Computed values

## CaF2-type nickel disilicide, (1 1 1) slab, 18.7 Å slab
r2SCAN meta-GGA results
density of states within about 0.2 eV of the Fermi level: 0.281 states/eV per atom

## nickel monosilicide (NiSi), (001)-oriented film, about 8 Å thick, with germanium in place of the outermost silicon
DFT (PBEsol) results
remark: doubtful
density of states within about 0.2 eV of the Fermi level: 0.402 states/eV per atom

## Ge2Si5C (I-4), (100) surface, 13.2 Å film
HSE06@PBE results
calculated band gap: 0.87 eV

## Al3 As1 P1 Sb1 (P3m1, trigonal), neutral point defect V(Sb), periodic cell with 24 atoms
DFT (PBEsol) results
calculated gap between filled and empty levels: 0.000 eV

## rhombohedral CsGeCl3 (R3m)
DFT (PBE) results
volume: 33.7 Å³ per atom

## hexagonal Laves phase Be2Fe, (10-10) slab, 10.8 Å slab
DFT (PBEsol) results
density of states within about 0.2 eV of the Fermi level: 0.438 states/eV per atom
spin polarisation near the Fermi level: -11.09 %
largest spin moment on one atom: 2.303 μB

## PtPdNi2Si2Ge2 (Pm)
MACE-MPA-0 (machine-learned potential) results
formation energy: -0.46 eV per atom

## S4 Se1 Sn2 Te3 Zr2, 2D form
revPBE results
density of states within about 0.4 eV of the Fermi level: 0.314 states/eV per atom
energy of mixing from ZrSnS2Se2 and ZrSnS2Te2 as such sheets: 1.008 meV/atom

## ZrTaNb2N4 (P3m1), Sb substituting for Ta, 1 in 4
DFT (PBEsol) results
substitution energy: 6.15 eV

## hafnium germanate (HfGeO4) (P2_1/c, monoclinic)
r2SCAN0 results
calculated band gap: 5.58 eV

## CsCl-type MgRh (Pm-3m, cubic), neutral point defect B(i), in the magnesium-rich limit, using a cell of 32 atoms
PET-MAD-S 1.6 (machine-learned potential) results
formation energy: 0.21 eV

## C2 Nb1 Ta1 (P-6, hexagonal)
r2SCAN meta-GGA results
remark: doubtful: the cell's symmetry or starting geometry may have kept it from a lower structure
density of states within about 0.4 eV of the Fermi level: 0.531 states/eV per atom